Compound	Symmetry	System	Functional	Remark	Result
interstitial Hf in a-SiN:H with 20 at.% H	-	charge 0, mean over cells' lowest sites	r2SCAN meta-GGA	not checked against measurements; the glass is a bond-switching model; the glass settled further in some cells	E_sol (ref. bulk Hf) -0.91 eV; solution energy relative to a free Hf atom -7.27 eV
TiAl3	I4/mmm	Y on Al's site, the lowest of the inequivalent sites	RPBE on r²SCAN geometries	not checked against measurements	heat of solution of yttrium (references: bulk Y and bulk Al) 1.34 eV